- TaNb5N6 (space group P3m1): PBE density of states within about 0.4 eV of the Fermi level 0.346 states/eV per atom
- LiCuS (space group P63/mmc): GW (G0W0@PBE) computed smallest direct gap 1.299 eV
- WCo3PtNi3 (space group P-4m2), uniaxial strain ε = +1% along [110]: EAM (force field) volume 11.8 Å³ per atom
- Li6Hf2S7 (space group C2/c): PBE density 3.712 g/cm³, mean distance to the nearest neighbour 2.478 Å, lattice constant a 12.73 Å, lattice constant b 7.280 Å, lattice constant c 12.26 Å, β of the conventional cell 101.1 °